[r2SCAN+rVV10] HfF4(100), reaction Hf(SCH3)3* + F* + CH3SH(g) → Hf(SCH3)4* + HF(g) at a top Hf atom (originally bonded to 6 F), 1.52 nm² cell (remark: not checked against measurements; a state may be metastable): energy change on ligand uptake = 1.14 eV
[rev-vdW-DF2] reaction HfCp(NH)Cl2* + H* → HfCp(NH)Cl* + HCl* on Hf/N-terminated HfN(100) (remark: this method missed its lab check; the surface itself rearranges; freeing the products takes more than this barrier; only an estimate, as no saddle converged; a reactant or product has no intact minimum): barrier height from the separately adsorbed reactants = 2.12 eV
[r2SCAN] a-InGaZnO (In:Ga:Zn = 5:1:6), O atom (bonded to 2 In and 2 Zn; 2.91 Å from the defect) at an O vacancy holding one H (charge -1; as H on metal; the missing O was bonded to 1 In, 1 Ga and 2 Zn; nearest metals Ga at 1.5 Å, Zn at 1.9 Å, In at 2.0 Å, Zn at 2.7 Å and Zn at 2.8 Å) (remark: not checked against measurements; a learned potential made the glass; it may ionize in a larger cell; metals trap two of the electrons, and in HSE06 such forms are almost never as stable as charge +1; without the cell's charged background, about 0.2 eV higher per unit of positive charge; with the core hole its sign may differ): initial-state oxygen 1s core-electron binding energy minus its mean value in the film without defects = 0.10 eV, initial-state oxygen 1s core-electron binding energy minus that of the same atom without the defect = 0.14 eV
[ωB97M-V/SMD//B3LYP-D4] the aqueous cleavage of the In-P bond of In(OH)2(H2O)-PH2 (a cluster model of InP) by water (helped by NH3), 3 further explicit waters, etchant at 1 mol/L, hydrolysis (remark: this method missed its lab check; the metal has fewer neighbors than in many solids, so may react far more easily than its film; the metal may hold too few waters; ωB97M-V's barriers on metals are below measured ones): log10 k (Eyring, per bond, k in s⁻¹, 25 °C, 1 M etchant) = -5.0
[HSE06 on r2SCAN geometries] a-InGaZnO4 obtained at a quenching rate of 3 K ps⁻¹, O atom (bonded to 2 Ga and 2 Zn; 2.75 Å from the defect) at an O vacancy (charge +2; the missing O was bonded to 1 Ga and 2 Zn; nearest metals Zn at 2.1 Å, Ga at 2.1 Å, Zn at 2.9 Å, In at 2.9 Å and Ga at 3.1 Å) (remark: such values missed their lab check; a learned potential made the glass; includes a lasting rearrangement of the glass): C_Q(¹⁷O) = -2.71 MHz
[DD-PBE0 on HSE06 geometries] 3C-carborundum (space group F-43m), substitutional vanadium impurity at the Si site, 3C polytype, charge 0, spin 1/2, about D2d symmetry, nucleus: Si with 4 C at 1.89 Å, 4.36 Å from the atom with the most spin, mean of 4 alike: spin density integrated over the atom's Voronoi cell = 0.000 electrons
[r2SCAN+rVV10] initially unpassivated niobium (110) surface with iodine adsorbed to an areal density of 9.8 atoms/nm², 0.92 nm² cell (remark: a rebuilt layer, which a real surface needn't reach): ⟨q_Bader⟩ before modification, surface Nb sites taking up 1 added I = -0.04 e, ⟨q_Bader⟩ after modification, surface Nb coordinated by 1 added I = 0.14 e, initial mean bond distance to back-bonded Nb neighbours, intact bonds, for surface Nb that takes up 1 added I = 2.833 angstrom, d_bb(Nb–Nb), mean over intact back bonds, after modification, surface Nb bonded to 1 added I = 2.839 angstrom
[PBEsol] (NH2 + H)/Si(100)-(2×1) with one pair on every dimer and all pairs oriented alike along the row, band of the Si-H stretch of SiH bonded to three Si (one mode per cell) at the reacting site before the step N-H* + Hf(NEtMe)4 → N-Hf(NEtMe)3* + HNEtMe, 1.2 nm² cell (remark: not checked against measurements): IR intensity per cell with the field normal to the surface = 18 km/mol
[PBEsol] polar o-HfO2 co-doped on the cation sublattice with Al (9.38%) and V (9.38%), stress-free, one quasi-random Hf26Al3V3O64 cell, single domain, axis 1 the long one and 3 along the polarization as counted from fluorite (remark: not checked against measurements): piezoelectric coefficient d31 = -11.2 pm/V, piezoelectric coefficient d32 = -3.0 pm/V, piezoelectric coefficient d15 = -34.9 pm/V, piezoelectric coefficient d24 = 7.5 pm/V
[LAK on r2SCAN geometries] amorphous In-Zn oxide (In:Zn = 1:3), Zn atom (bonded to 4 O at 1.88 to 2.13 Å), defect-free, quenched sample 5 (remark: such values missed their lab check; a learned potential made the glass): C_Q (e²qQ/h) of ⁶⁷Zn = 26.0 MHz
[LDA + Kubo-Greenwood on PBEsol geometries] CoSi2 (space group Fm-3m), randomly placed Zn atoms on Co sites, 5.8 per 100 lattice sites, or 17% of the Co sites, atoms at rest, averaged over directions (remark: over 15% unsure, as the sampled cells differ; the extrapolation to zero broadening is over 20% unsure): residual resistivity ρ_0 = 19.4 μΩ·cm, specific residual resistivity of the defects ρ_0/c = 3.3 μΩ cm per % of sites
[r2SCAN ΔSCF on r2SCAN+rVV10 geometries] bare TiN(100), C atom (bonded to 3 H and C) of intact adsorbed HNEtMe, coverage 0.86 per nm² (remark: its lab check passed, but had no case like this; the hole is probably overscreened in this small cell): binding energy of the C 1s photoemission line (zero at the Fermi level, calibrated using one measured line) = 286.44 eV
[PBEsol on r2SCAN geometries] interstitially incorporated Ge in amorphous ZrO2, charge +4, mean over cells (remark: not checked against measurements; a learned potential made the glass; a lower path may be missing; a saddle is unconfirmed): migration energy barrier to a distance of 10 Å, referenced to the lowest site = 3.79 eV
[HSE06 ΔSCF on r2SCAN+rVV10 geometries] pristine AlN (10-10) facet, surface N atom (bonded to 3 Al, and to C of the adsorbate; level with the adsorbate-free surface's top heavy atom; one of 2 alike) beside reacted hexafluoroacetylacetone (enol) (split into C5H2F5O2 (on Al and N) and F (on Al)), coverage 1.08 per nm² (remark: its lab check passed, but had no case like this; other products may be lower): N 1s core ionization energy (relative to the vacuum level of the surface with no adsorbate, calibrated using one experimental peak) = 402.61 eV, ΔE_B(N 1s) relative to the substrate line = 1.48 eV
[PBE0-D3(BJ) on r2SCAN+rVV10 geometries] amorphous La2Si2O7, reaction Si-O + H2 → Si-H + H-O of one molecule with one Si-O bond, at one 1.63 Å bond picked for a low transition state, with the attacked Si bonded to 4 O, and the leaving O to 1 Si and 2 La at angles of 99° and 124° to the bond (remark: a learned potential made the glass): calculated band gap E_g at Γ of the pristine host (no molecule present) = 6.59 eV, calculated E_g (supercell, Γ, pre-reaction complex) = 6.50 eV, calculated band gap E_g of the simulation cell (Γ point, product) = 6.73 eV
[r2SCAN+rVV10] NH2 on GaN(10-10) (F on every top Ga, H on every top N, one each), coverage 1.01 per nm², intact (remark: not checked against measurements): adsorption energy, negative when adsorption is favourable = -0.62 eV